DFT results

Formula; Space group; Theory; Remark; Heat of formation [eV atom⁻¹]
Sc4Au4Te7Se; R3m; PBEsol; -; -0.59
ordered YSn0.75Si1.25; C2; LDA; doubtful: it includes the strain energy of another functional's geometry; -0.44
AlC2SeTi4; P-6m2; r²SCAN; -; -1.01
CaLa4O8Sr; Amm2; MS-PBEl; doubtful: it includes the strain energy of another functional's geometry; -3.14
Sc2Hf6AsP3; Amm2; LAK; doubtful: it includes the strain energy of another functional's geometry; -0.81
Cs2Cd2PBi; P4mm; r²SCAN; -; -0.41
In2O2ScY5; Amm2; LDA; doubtful: it includes the strain energy of another functional's geometry; -1.60
VCo3Ge3Si; R3; PBEsol; -; -0.29